Simulation summary

We ran HSE06 on Mn replacing Sb in trigonal Sr₃Al₃Ge₂SbO₁₄ [P321] and found that its transition level above valence band (+1/0) is 0.67 eV, its transition level below conduction band (+1/0) is 4.79 eV, its transition level above valence band (0/-1) is 0.98 eV, its transition level below conduction band (0/-1) is 4.49 eV, its transition level above valence band (-1/-2) is 4.05 eV and its transition level below conduction band (-1/-2) is 1.42 eV.

When In replacing Cd in orthorhombic Cs₂CdSn₃Se₈ [P2₁2₁2₁] is calculated with HSE06 (remark: further charges may be stable), the transition level above valence band (+1/0) is 1.98 eV and the transition level below conduction band (+1/0) is 0.04 eV.